DFT results

| crystal | space group | system | theory | remark | result |
|---|---|---|---|---|---|
| HPbOI | C2/m | - | BEEF-vdW | - | calculated smallest direct gap 2.367 eV |
| Mo$_{2}$S$_{2}$SeTe | R3m | neutral antisite Mo on the S sublattice (site 2 of 2), 24-atom supercell | HSE | - | calculated width of the largest electronic gap close to E$_{F}$ 0.599 eV; calculated E$_{LUMO}$ − E$_{HOMO}$ 0.000 eV |
| MnRhPtAl | F-43m | - | r²SCAN | - | lowest optical-branch frequency at the BZ center (negative for an imaginary mode) 161.1 cm^-1 |
| RhPd$_{3}$Ge$_{4}$ | Pm | neutral Pd monovacancy (site 3 of 3), 32-atom supercell | rev-vdW-DF2 | - | density of states within about 0.4 eV of the Fermi energy 0.299 states/eV per atom |
| MgRuO$_{4}$ | - | (001)-cut slab, ca. 10 Å thick, in the ordered crystal's own setting | r²SCAN | - | calculated bandgap 0.0 eV |
| CaLaZnIn (110) | F$\bar{4}$3m | film 10.7 angstroms in thickness | r²SCAN | - | mean nearest-neighbor separation 3.182 Å; height difference between the highest and lowest nuclei in the film 8.301 Å; shortest nearest-neighbor distance 3.093 Å |
| RhCoZnAl | F$\bar{4}$3m | neutral Al monovacancy, 32-atom cell, chemical potentials of the pure elements | r²SCAN | - | defect formation enthalpy ΔH$_{f}$ 3.3 eV |
| trisilver tetroxide | P2$_{1}$/c | - | LDA | - | density of states within about 0.4 eV of the Fermi energy 0.431 states/eV per atom |
| MgHf$_{2}$Ni$_{9}$ | C2/m | Fe-on-Ni substitution (site 2 of 3), sublattice concentration 1/27 | MACE-MPA-0 (machine-learned potential) | - | ΔE$_{sub}$ 0.2 eV |
| Zr2TiN | Immm | (010) surface, 6.1 Å film | PET-OMAD-S (machine-learned potential) | - | specific surface energy 1.7 J/m^2 |
| TlHBr2 | I4/mcm | - | GGA-PBEsol | - | lowest optical-branch frequency at the BZ center (negative for an imaginary mode) 22.03 cm^-1 |
| Ba6IrPtAu2 | R3 | - | HSE | - | density of states within about 0.4 eV of the Fermi energy 0.559 states/eV per atom |
| TiVPtSe$_{6}$ | Cm | - | rVV10 | - | lattice parameter along the a axis 13.60 Å; lattice parameter b 3.609 Å; lattice constant c 8.481 Å; ρ 6.388 g/cm³; mean nearest-neighbor separation 2.510 Å; lattice parameter β (conventional cell) 106.5 deg |
| Ag$_{6}$SnSb | P4/mmm | - | GGA-PBEsol | doubtful | density of states within about 0.4 eV of the Fermi energy 0.277 states/eV per atom |
| VIr$_{2}$Al$_{8}$ | Immm | - | HISS+SOC | - | calculated bandgap 0.0 eV |
| La$_{6}$GeTe$_{5}$ (010) | C2/m | film 6.7 angstroms in thickness | HSE | - | vacuum work function 2.8 eV |